First-principles data

* Pt2Pd2Ag (C2/m): GAM density of states within about 0.4 eV of the Fermi level 1.568 states/eV per atom
* CrRh5 (Cmmm, orthorhombic): PBEsol+SOC net moment 0.12 μB/atom